Compound & Case & Functional & Remark & Offset of the highest occupied level from that of the polar Pca2_1 phase, aligned at the anions [eV] & Lowest unoccupied level relative to that of the polar Pca21 phase, aligned at the anions [eV] \\
\hline
P21/c HfO$_2$ co-doped with 3.12% Gd on the cation sublattice and 1.56% F on the anion sublattice & zero stress, one Hf$_{31}$GdO$_{63}$F special quasirandom structure (SQS) & HSE06 on r2SCAN+rVV10 geometries & not checked against measurements; 4f levels left out & 0.03 & -0.34 \\